Calculated properties

With transition-state theory on ωB97M-V//r2SCAN+rVV10, we obtain for (cyclopentadienyl)tris(dimethylamido)hafnium adsorbed on a full inhibitor layer of 1,2,4-triazole (bound by triazole + OH* → C2H2N3* + H2O; 3.4 per nm²), less one molecule per cell, on amorphous SiO2 with 4.1 OH per nm² (1.45 nm² cell) (remark: not checked against measurements; one patch of a glass that a learned potential made; the slab has a lower form; with estimated vibrations) a molecular desorption activation energy from the local Arrhenius slope at 250 °C of 0.93 eV, a log10 of the molecular desorption rate constant in s⁻¹ at 150 °C of 8.0, a log10 of the molecular desorption rate constant in s⁻¹ at 250 °C of 10.2 and a log10 of the molecular desorption rate constant in s⁻¹ at 350 °C of 11.6.